Simulation summary

In2GaBP4 (I-42m), on the lattice of In2GaBAs4 / PBEsol0 / calculated band gap 1.8 eV
trigonal ZrMo2O8 (P-3m1), under uniaxial strain of +2% in the [11-20] direction / rev-vdW-DF2 (remark: doubtful: the cells may differ in a second way, such as a distortion that only some of them made, so their differences needn't come from the stated change) / calculated band gap 2.9 eV
trigonal GaAl2Sb3 (P3m1), P3m1 chemical order, 17% hetero-pairs / HSE / calculated band gap 1.1 eV
rhombohedral HgGa4As4S (R3m), +1.2% isotropic strain within the (10-10) plane / HSE / calculated band gap 0.9 eV
monoclinic RhSnTe (P21/c), -1.5% isotropic strain within the (010) plane / r2SCANh / calculated band gap 0.6 eV
tetragonal Mn2CoGe (P4/mmm), -3% isotropic strain within the (001) plane / HSE (remark: doubtful: it relaxed to a cell whose proportions differ from the given one's by over 8%) / calculated band gap 0.0 eV
triclinic MgGa2SSe3 (P1) / r2SCANh / calculated band gap 3.2 eV
orthorhombic Co2Ni2Cu3 (Imm2), at 16 GPa / HISS / calculated band gap 0.0 eV